- SnSSe [No. 156], nanosheet, 1 layer: DFT-LDA (remark: doubtful) IP 6.2 eV
- MgCr<sub>2</sub>Se<sub>4</sub> [No. 227]: GGA-PBE largest atomic spin magnetic moment 2.997 μ_B
- AgCl [P63mc], (10-10) surface, 3.6 Å film: rSCAN (remark: doubtful: it includes the strain energy of another functional's geometry) surface formation energy 0.1 J m⁻²
- BaSrZrTiO6 [I-4]: GGA-PBEsol a-axis lattice constant 5.708 Å, lattice parameter c 8.123 Å
- orthorhombic CaH<sub>2</sub>(010), 7.1 Å film: RPBE (remark: doubtful: it includes the strain energy of another functional's geometry) surface formation energy 0.5 J m⁻²
- Ga<sub>3</sub>Se<sub>2</sub>S, nanosheet: r²SCAN IP 6.2 eV
- LuSc3N4 [R-3m]: GGA-PBEsol a-axis lattice constant 3.205 Å, lattice parameter c 31.37 Å
- MoSeTe [Cm], sheet, 1 layer: PBE+D3(BJ) CBM depth below vacuum 3.6 eV
- TaCu(11-20) [No. 187], 8.4 Å film: GGA-PBE WF 3.8 eV
- SiO<sub>2</sub>, (0001)-cut slab, about 7 Å thick, with S for the outermost O: HSE06@PBE calculated bandgap 4.0 eV
- Pt2Mo-type VNi<sub>2</sub> [No. 71]: GGA-PBEsol density of states within about 0.2 eV of the Fermi energy 0.899 states/eV per atom, ⟨v<sub>F</sub>⟩ 3.343 10⁵ m/s
- ordered Ge<sub>0.75</sub>Si<sub>0.25</sub> [No. 44]: GGA-PBE calculated energy gap between occupied and unoccupied states 0.110 eV
- SiSe2 [I-42d], (110) surface, 10.0 Å film: GGA-PBE calculated bandgap 1.9 eV [measured: bulk SiSe2 (phase not stated): band gap 2.4 eV]
- zinc-blende GaP [F-43m], neutral P-on-Ga antisite, 32-atom cell, P-rich: PET-OMat-S+D3(BJ) (machine-learned potential) E<sub>f</sub> 1.7 eV
- Ta<sub>2</sub>W<sub>2</sub>GeSi<sub>7</sub> [No. 8]: WC (remark: doubtful: it includes the strain energy of another functional's geometry) formation energy from the elements -0.4 eV/atom
- chalcopyrite AgGaSe<sub>2</sub>: HSE06@PBE calculated minimum vertical band gap 1.123 eV [measured: band gap 1.8 eV (chalcopyrite, 298 K)]
- NiAl, (110)-cut slab, about 14 Å thick, with Ti for the outermost Al: DFT-LDA density of states within about 0.2 eV of the Fermi energy 0.528 states/eV per atom
- TiNbRu<sub>2</sub>(110) [No. 225], 6.6 Å film: DFT-LDA WF 4.8 eV
- B1 MgTe(110), 16.7 Å film: r2SCAN+SOC (remark: doubtful: it includes the strain energy of another functional's geometry) surface formation energy 0.5 J m⁻²
- Ge<sub>2</sub>Si [No. 156], neutral Si vacancy (site 1 of 2), 24-atom cell: r²SCAN average outward breathing displacement of the defect's nearest neighbours -0.103 Å, displacement d<sub>max</sub> of the most displaced host atom 0.466 Å
- ordered Cd<sub>0.25</sub>Zn<sub>0.75</sub>O [No. 8]: GGA-PBEsol a-axis lattice constant 12.17 Å, cell parameter along the b axis 3.302 Å, lattice parameter c 5.754 Å, density 6.048 g cm⁻³, mean distance to the closest neighbouring atom 1.992 Å, ∠(a, c) of the conventional cell 117.7 °
- TiVP2Te6 [C2]: DFT-LDA (remark: doubtful: it includes the strain energy of another functional's geometry) formation energy from the elements -0.1 eV/atom
- TiSi<sub>5</sub>C<sub>6</sub> [No. 156]: vdW-DF-cx calculated largest eigenvalue gap in the neighborhood of the Fermi level 1.034 eV, calculated energy gap between occupied and unoccupied states 1.034 eV
- In2AlGaSe2Te2, sheet: GGA-PBE IP 5.0 eV
- Sc3GaAl2N6 [P1], In substituting for Al (site 1 of 2), 1 in 4: r2SCAN0 calculated largest eigenvalue gap in the neighborhood of the Fermi level 4.998 eV, calculated energy gap between occupied and unoccupied states 4.998 eV
- wurtzite ZnO [P63mc], (10-10) surface, 5.6 Å film: GGA-PBEsol mean distance to the closest neighbouring atom 1.871 Å, z<sub>max</sub> − z<sub>min</sub> of the slab's atomic positions 3.808 Å, shortest interatomic distance 1.849 Å
- HfSnSi<sub>2</sub>O<sub>8</sub> [No. 119], In-on-Si substitution (site 1 of 2), 1 in 6: LAK (remark: doubtful: it includes the strain energy of another functional's geometry) ΔE<sub>sub</sub> 7.8 eV
- In5BN6 [Cm], neutral N interstitial, 36-atom cell: GGA-PBE M<sub>tot</sub> per cell 0.926 μ_B, largest atomic spin magnetic moment 0.252 μ_B
- Nb<sub>4</sub>SiCN<sub>2</sub> [No. 139]: revPBE (remark: doubtful: the cell and its end members may not have kept one structure) formation energy referenced to the P4/mmm phases of Nb<sub>2</sub>CN and Nb<sub>2</sub>SiN 103.3 meV atom⁻¹
- ordered Mg<sub>0.25</sub>Zn<sub>0.75</sub>O [No. 221]: GGA-PBEsol average ε<sub>∞</sub> 4.847, mean long-wavelength refractive index 2.202, birefringence n<sub>∥</sub> − n<sub>⊥</sub> relative to the optic axis 0.000
- ordered GaTe<sub>0.5</sub>Se<sub>0.5</sub> [No. 156], nanosheet, 2 layers: HSE06@PBE (remark: doubtful) IP 5.2 eV
- MoReS<sub>4</sub> [No. 6], nanosheet, 1 layer: PBE+D3(BJ) WF 4.5 eV